First-principles data

Task: estimate the harmonic transition-state theory on RPBE//rev-vdW-DF2 result for HCOOH(ads) → COOH(ads) + H(ads) on Mo(110) at a F precoverage of 10.7 nm⁻² (surface cell area 1.12 nm²) (remark: the layer rearranges into a higher form than its reference, and a lower one may exist; the layer has a lower arrangement that the search missed; the barrier may be too high, as the path starts above the reactants' lowest state).
Answer: lg(k_fwd/s⁻¹) at 200 °C 9.6, lg(k_fwd/s⁻¹) at 300 °C 10.2, lg(k_fwd/s⁻¹) at 400 °C 10.6 and log₁₀(k_−1/s⁻¹), reverse step, per site with θ = 1 for each reacting adsorbate, T = 300 °C 2.3

Task: estimate the harmonic transition-state theory on optB88-vdW//rev-vdW-DF2 result for the reaction ScHBr2* + H* → ScBr2* + H2* on Al/Sc-terminated Al3Sc(111) (remark: the same calculation in rev-vdW-DF2 missed its lab check on barriers; the saddle is only one stage's, and another may be higher; DFT didn't follow the whole path).
Answer: log10 of the forward rate constant in site⁻¹ s⁻¹ at 200 °C and unit coverages 3.9, log10 of the forward rate constant in site⁻¹ s⁻¹ at 300 °C and unit coverages 5.5, log10 of the forward rate constant in site⁻¹ s⁻¹ at 400 °C and unit coverages 6.7 and log₁₀(k_−1/s⁻¹), reverse step, per site with θ = 1 for each reacting adsorbate, T = 300 °C 9.7

Q: What does harmonic transition-state theory on optB88-vdW//rev-vdW-DF2 give for the RuF₄* → RuF₃* + F* step on ruthenium/silicon-terminated CsCl-type RuSi(110) (remark: the same calculation in rev-vdW-DF2 missed its lab check on barriers; the barrier may be too low, as DFT didn't follow the whole path; the barrier may be far too high, as the path may not begin at the reactant's lowest pose)?
A: The lg(k_fwd/s⁻¹) at 200 °C is 3.8, the lg(k_fwd/s⁻¹) at 300 °C is 5.5, the lg(k_fwd/s⁻¹) at 400 °C is 6.7 and the log₁₀(k_−1/s⁻¹), reverse step, per site with θ = 1 for each reacting adsorbate, T = 300 °C is 1.4.

Task: estimate the harmonic transition-state theory on rev-vdW-DF2 result for the reaction Ru(C2H5)* + H* → Ru* + C2H6* on Ru(0001) (remark: this method missed its lab check on barriers; only an estimate, as no saddle converged).
Answer: log10 of the forward rate constant in site⁻¹ s⁻¹ at 200 °C and unit coverages 4.6, log10 of the forward rate constant in site⁻¹ s⁻¹ at 300 °C and unit coverages 6.2, log10 of the forward rate constant in site⁻¹ s⁻¹ at 400 °C and unit coverages 7.4 and log₁₀(k_−1/s⁻¹), reverse step, per site with θ = 1 for each reacting adsorbate, T = 300 °C 9.6